SnS-type SnSe monolayer, at +4% strain along the zigzag axis with the other axis held, uniform polarization reversal at fixed lattice, s is the path length over all atoms by r2SCAN+rVV10 (remark: not checked against measurements) => polar displacement of the metals along the armchair axis at s = 0.11 Å 0.34 Å, polar displacement of the metals along the armchair axis at s = 0.24 Å 0.26 Å, polar displacement of the metals along the armchair axis at s = 0.34 Å 0.18 Å, polar displacement of the metals along the armchair axis at s = 0.47 Å 0.09 Å, polar displacement of the metals along the armchair axis at s = 0.56 Å 0.00 Å